Simulation summary

[ωB97M-V//ωB97X-D3(BJ)] the reactant complex of the gas-phase oxidative addition Ru(C2H5)Cp(CO) + HCl → RuH(C2H5)CpCl(CO), singlet (remark: not checked against measurements): enthalpy minus the summed enthalpies of the isolated reactants, all at 298 K = -27.6 kJ/mol
[ωB97M-V//ωB97X-D3(BJ)] MoI₃···SiH₃I product complex formed by gas-phase abstraction from MoI₄ by SiH₃, quartet (remark: not checked against measurements): enthalpy minus the summed enthalpies of the isolated reactants, all at 298 K = -147.0 kJ/mol
[PW6B95-D3(BJ)//ωB97X-D3(BJ)] an intermediate of the gas-phase ligand exchange MoOCl3 + AlH3 → MoH(O)Cl2 + AlH2Cl, doublet, with both the old and the new bonds (remark: not checked against measurements): enthalpy minus the summed enthalpies of the isolated reactants, all at 298 K = -151.0 kJ/mol
[r2SCAN-D4//ωB97X-D3(BJ)] entrance-channel complex of the gas-phase HCl + SiH(NH₂)₃ → H₂ + SiCl(NH₂)₃ reaction, singlet; second reactant: a molecular model of a hydride on nitride; surface modeled: silicon nitride (remark: not checked against measurements): enthalpy minus the summed enthalpies of the isolated reactants, all at 298 K = -39.9 kJ/mol
[PBE0-D3(BJ)//ωB97X-D3(BJ)] reactant complex of the gas-phase protolysis MoO2Cl2 + CH3CH(CH3)OH → MoO2(CH3CH(CH3)O)Cl + HCl, singlet (remark: not checked against measurements): enthalpy minus the summed enthalpies of the isolated reactants, all at 298 K = -44.9 kJ/mol
[r2SCAN-D4//ωB97X-D3(BJ)] intermediate species in the vapor-phase ligand exchange of MoO₂F₂ with BH₃ producing MoH(O)₂F and BH₂F, singlet, whose only reacting bonds are the old Mo-F and the new Mo-H, off the path (remark: not checked against measurements): enthalpy minus the summed enthalpies of the isolated reactants, all at 298 K = -89.6 kJ/mol
[r2SCAN-D4//ωB97X-D3(BJ)] product complex of the gas-phase silylation Ru(EtCp)(dmpd) + SiH4 → Ru(SiH3)(dmpd) + EtCpH, singlet; EtCpH: 1-ethylcyclopentadiene, dmpd: 2,4-dimethylpentadienyl (remark: not checked against measurements): enthalpy minus the summed enthalpies of the isolated reactants, all at 298 K = 0.2 kJ/mol
[PBE0-D3(BJ)//ωB97X-D3(BJ)] reactant complex of the gas-phase ligand exchange Ru(MeCp)2 + AlH3 → RuH(MeCp) + AlH2(MeCp), singlet (remark: not checked against measurements): enthalpy minus the summed enthalpies of the isolated reactants, all at 298 K = -45.0 kJ/mol